First-principles data

crystal	symmetry	functional	formation enthalpy [eV atom⁻¹]
RbZn5	P6/mmm	r²SCAN+SOC	0.1
LaMn2AlGaC	P4mm	PBEsol	-0.4
YRhPt	Imma	r²SCAN+SOC	-1.0
ScMoV4	F-43m	rMS-RPBEl	0.1